Calculated properties

crystal; system; functional; remark; result
magnesium-doped wurtzite ZnO (50% of cation sites); unstressed single-domain crystal, disorder represented by a single Zn24Mg24O48 quasirandom cell; HSE06; not checked against measurements; "elastic constant C11 208 GPa; elastic constant C12 111 GPa; elastic constant C13 98 GPa; elastic constant C33 185 GPa; elastic constant C44 50 GPa"
lanthanum-doped wurtzite Al0.75Sc0.25N (16.7% of cation sites); (0001) layer biaxially strained by +2%, one quasi-random Al28Sc12La8N48 structure, one polar domain; r²SCAN+rVV10; not checked against measurements; "elastic constant C11 207 GPa; elastic constant C12 118 GPa; elastic constant C13 111 GPa; elastic constant C33 185 GPa; elastic constant C44 75 GPa"
polar orthorhombic (Pca21) HfO2 with Mg on 3.12% of the cation sites and compensating vacancies on 1.56% of the O sites; (001) film at -3% biaxial strain, one quasi-random Hf31MgO63 cell, single domain, axis 1 the long one and 3 along the polarization as counted from fluorite; r2SCAN; not checked against measurements; "elastic constant C11 476 GPa; elastic constant C22 414 GPa; elastic constant C33 449 GPa; elastic constant C23 166 GPa; elastic constant C13 148 GPa; elastic constant C12 217 GPa"
La- and Mo-codoped o-HfO2 (Pca2₁), La at 6.25% and Mo at 3.12% of the cation sublattice; fully relaxed, one Hf29La2MoO64 special quasirandom structure (SQS), single-domain, x_1 along the long axis and x_3 along P, with P referenced to fluorite; r²SCAN+rVV10; not checked against measurements; "elastic constant C11 341 GPa; elastic constant C22 386 GPa; elastic constant C33 374 GPa; elastic constant C23 129 GPa; elastic constant C13 104 GPa; elastic constant C12 136 GPa"